First-principles data

We ran PBEsol on the band of the symmetric C-H stretch of CH2 bonded to C and N (2 modes per cell) at the reacting site before the step O-H* + (O)2Hf(NEtMe)2* → (O)3Hf(NEtMe)* + HNEtMe (earlier: Hf(NEtMe)4 binds at O-H and loses NEtMe as HNEtMe, then the grafted group loses NEtMe as HNEtMe to another O-H) on a-SiO2 surface at a coverage of 4.1 OH/nm² (1.5 nm² surface cell) (remark: such values missed their lab check in r2SCAN+rVV10; one small patch, and a learned potential made the glass) and found that its harmonic wavenumber (intensity-weighted mean) is 2883 cm-1.